According to r2SCAN meta-GGA, ordered Mg0.2Zn0.8O [No. 139] (+0.75% biaxial strain in the (100) plane) has a strain energy of 1.226 meV atom⁻¹ and a ⟨σ_∥⟩ (tension positive) of 2.539 GPa.
At the r2SCAN meta-GGA level, MgGa2GeN4 [No. 121] shows a cell volume per atom of 11.5 Å³ per atom.
According to AM05, TiTa2W [No. 123] (on the lattice of TiTa2Cr) has a theoretical E_gap of 0.00 eV.
At the DFT (PBEsol) level, ordered InBr0.6I0.4 [No. 12] shows a bulk modulus K of 15 GPa.
At the PBEsol+D3 level, HgSb2S2Cl2 [No. 12] (remark: doubtful: it includes the strain energy of another functional's geometry) shows a ΔH_f of -0.50 eV/atom.
At the r2SCAN meta-GGA level, ScS2 [C2/m] (on the lattice of LuS2) shows a minimum optical phonon frequency ω_min at the Γ point (imaginary modes negative) of 113.5 cm⁻¹, a relative permittivity ε_r (electronic contribution, averaged over directions) of 7.660 and a directionally averaged long-wavelength refractive index of 2.768.
At the SevenNet-l3i5 (machine-learned potential) level, LaZr2Zn [No. 123] shows a ΔH_f of -0.03 eV/atom.
According to HSE06 hybrid DFT, SrCaN2H [No. 2] has a theoretical E_gap of 0.00 eV.